{"formula": "Zr₃Si₃N₈", "sg": "R-3m", "xc": "rSCAN", "remark": "doubtful: it includes the strain energy of another functional's geometry", "ΔE_f [eV atom⁻¹]": -1.14}
{"formula": "tetragonal WO₃", "sg": "P4/nmm", "expt.": "WO3 (monoclinic, P21/c): formation enthalpy -842.7 kJ/mol (298 K)", "xc": "PBE", "remark": "doubtful: it includes the strain energy of another functional's geometry", "ΔE_f [eV atom⁻¹]": -2.23}
{"formula": "Sr₂ScNbO₆", "sg": "P4/mmm", "xc": "r2SCAN", "ΔE_f [eV atom⁻¹]": -3.39}
{"formula": "Cd2As2O7", "sg": "Fd-3m", "xc": "PBE+D3", "remark": "doubtful: it includes the strain energy of another functional's geometry", "ΔE_f [eV atom⁻¹]": -1.04}
{"formula": "hexagonal BN", "case": "initialized in the P63/mmc phase", "expt.": "formation enthalpy -254.4 kJ/mol (hexagonal, 298 K)", "xc": "PET-MAD-S 1.6 (machine-learned potential)", "remark": "doubtful: it includes the strain energy of another functional's geometry", "ΔE_f [eV atom⁻¹]": -1.40}
{"formula": "Sc3InAlN5", "sg": "I4mm", "xc": "PET-OMAD-S (machine-learned potential)", "ΔE_f [eV atom⁻¹]": -1.40}
{"formula": "Li2CrSe2", "sg": "P-4m2", "xc": "WC", "remark": "doubtful: it includes the strain energy of another functional's geometry", "ΔE_f [eV atom⁻¹]": -0.77}
{"formula": "ScAlO₃", "sg": "R-3c", "xc": "r2SCAN", "ΔE_f [eV atom⁻¹]": -3.48}
{"formula": "Ni₃GeSi₂", "sg": "Pmm2", "xc": "MACE-MPA-0 (machine-learned potential)", "ΔE_f [eV atom⁻¹]": -0.35}
{"formula": "Ta4Ti3C7", "sg": "Cm", "xc": "PBE", "remark": "doubtful: it includes the strain energy of another functional's geometry", "ΔE_f [eV atom⁻¹]": -0.84}
{"formula": "LiCrNbO4", "sg": "Imma", "xc": "optB88-vdW", "remark": "doubtful: it includes the strain energy of another functional's geometry", "ΔE_f [eV atom⁻¹]": -2.41}
{"formula": "TiTaNb₂", "sg": "Pmmm", "xc": "LDA", "ΔE_f [eV atom⁻¹]": 0.03}
{"formula": "TiCoAl₂", "sg": "R3m", "xc": "PET-OMat-S (machine-learned potential)", "ΔE_f [eV atom⁻¹]": -0.14}
{"formula": "Cd3HgS2Se2", "sg": "Cm", "xc": "PBEsol", "remark": "doubtful: it includes the strain energy of another functional's geometry", "ΔE_f [eV atom⁻¹]": -0.48}
{"formula": "ZrHf2MoSi8", "sg": "C222", "xc": "PET-OMAD-S (machine-learned potential)", "ΔE_f [eV atom⁻¹]": -0.60}
{"formula": "WTaS4", "sg": "P-6m2", "xc": "LDA", "ΔE_f [eV atom⁻¹]": -1.11}
{"formula": "Y₄AgHg₂In", "sg": "R-3m", "xc": "PBEsol", "ΔE_f [eV atom⁻¹]": -0.53}
{"formula": "vacancy-ordered double perovskite Cs₂SnI₆", "xc": "PBEsol", "ΔE_f [eV atom⁻¹]": -1.13}
{"formula": "AgSrAsS₃", "sg": "Cc", "xc": "PBE", "ΔE_f [eV atom⁻¹]": -0.77}
{"formula": "cubic perovskite CaNbO3", "sg": "Pm-3m", "xc": "PBE", "ΔE_f [eV atom⁻¹]": -2.72}
{"formula": "RuCuAl₂", "sg": "P4/mmm", "xc": "SevenNet-0 (machine-learned potential)", "ΔE_f [eV atom⁻¹]": -0.58}
{"formula": "14H-SiC", "expt.": "SiC (phase not stated): formation enthalpy -65.3 kJ/mol, or -0.338 eV/atom (298 K, marked uncertain)", "xc": "PBE", "ΔE_f [eV atom⁻¹]": -0.27}
{"formula": "ordered AlAs₀.₅Sb₀.₅", "sg": "Cm", "case": "44% unlike-species pairs, Cm ordering", "xc": "PET-OMAD-S (machine-learned potential)", "ΔE_f [eV atom⁻¹]": -0.24}
{"formula": "AuAg", "sg": "Pm-3m", "expt.": "Ag0.5Au0.5 (alloy, Fm-3m): formation enthalpy -0.95 kcal/mol (solid solution)", "xc": "WC", "ΔE_f [eV atom⁻¹]": -0.02}
{"formula": "ThCu₂H₂", "sg": "P6/mmm", "xc": "LDA", "ΔE_f [eV atom⁻¹]": -0.37}
{"formula": "Cd₃Sn₂MgS₆", "sg": "P4mm", "xc": "vdW-DF-cx", "remark": "doubtful: it includes the strain energy of another functional's geometry", "ΔE_f [eV atom⁻¹]": -0.57}
{"formula": "NaPb", "sg": "Pm-3m", "expt.": "NaPb (I41/acd): formation enthalpy -11 kcal/mol (298 K)", "xc": "optB88-vdW", "ΔE_f [eV atom⁻¹]": -0.18}
{"formula": "Sn2SiGeO8", "sg": "Imm2", "xc": "PBEsol", "ΔE_f [eV atom⁻¹]": -1.93}
{"formula": "ordered Mg₀.₄Cd₀.₆O", "sg": "I-4m2", "xc": "PBEsol", "ΔE_f [eV atom⁻¹]": -1.67}
{"formula": "Ge7C", "sg": "P3m1", "xc": "revTPSS", "remark": "doubtful: it includes the strain energy of another functional's geometry", "ΔE_f [eV atom⁻¹]": 0.32}
{"formula": "ordered Rb₀.₅Na₀.₅H", "sg": "P4/mmm", "xc": "r2SCAN", "ΔE_f [eV atom⁻¹]": -0.16}
{"formula": "KInOSe", "sg": "Pmm2", "xc": "MACE-MPA-0 (machine-learned potential)", "ΔE_f [eV atom⁻¹]": -1.14}